Crystal & Space group & System & Method & Result \\
\hline
BiRuS (bismuth ruthenium sulfide) & No. 14 & - & DFT (r2SCAN) & E$_f$ -0.4 eV per atom \\
ScIn(BO$_3$)$_2$ & No. 148 & - & DD-r2SCANH with spin-orbit coupling & DD-r²SCANH direct–fundamental gap difference E$_g$,dir − E$_g$ 0.31 eV \\
Ti$_5$Fe$_4$Tl$_2$ intermetallic & No. 65 & - & DFT (r2SCAN) & ρ 8.20 g/cm^3; E$_{hull}$ (compound itself excluded from the hull) 86 meV/atom; cohesive energy per atom 4.29 eV per atom; DOS(E$_F$) 0.66 per eV per atom \\
CeCo₂Si₂ & I4/mmm, tetragonal & non-spin-polarized & DFT (r2SCAN) & ρ 6.98 g/cm^3; cohesive energy per atom 5.23 eV per atom; DOS(E$_F$) 0.956 per eV per atom \\